Calculated properties

tetragonal InIr<sub>4</sub>Se<sub>8</sub> (I-4m2), neutral indium interstitial, 26-atom simulation cell
functional: r²SCAN
max. displacement of host atoms: 0.121 Å